hexagonal lanthanum sesquioxide, complex of a Zr substitutional on La and a vacancy on the O sublattice (ZrLa–VO), charge +2, spin 1/2, on the O site with 4 La at a mean 2.39 Å, about C3v symmetry, nucleus: La with 6 O at 2.36 to 2.65 Å, with the most spin, mean of 3 alike by HSE06 (remark: hardly checked against measurements for such a metal; the orbital term is left out, and may be large; the isotropic part lacks core polarization) -> isotropic HFCC for lanthanum-139 234 MHz, anisotropic ¹³⁹La hyperfine coupling constant b (A∥ = a + 2b) 25.4 MHz